First-principles data

1. HfZrSn2As2 in I-4m2: DFT-PBEsol enthalpy of formation -0.6 eV/atom